Computed values

1. Sc2InAlN4 in P4mm, Ti substituting for Sc (site 2 of 2), 1 in 8: r²SCAN calculated max. energy gap near E_F 0.275 eV, calculated occupied-unoccupied gap 0.000 eV
2. Al5GaNP3As2 in Pm: HSE calculated energy gap 0.89 eV
3. BeCd3Te4 in P-43m, Ag substituting for Be, 1 in 4: GGA-PBEsol calculated max. energy gap near E_F 1.025 eV, calculated occupied-unoccupied gap 0.000 eV
4. BaMgAg in I4/mmm, (100) surface, 11.8 Å film: GGA-PBEsol specific surface energy 0.59 J/m2